First-principles data

* gaseous TiFCl2, name: dichlorofluorotitanium: CCSD(T)//ωB97X-D3(BJ) (remark: a large triples correction) vertical ionization energy 9.33 eV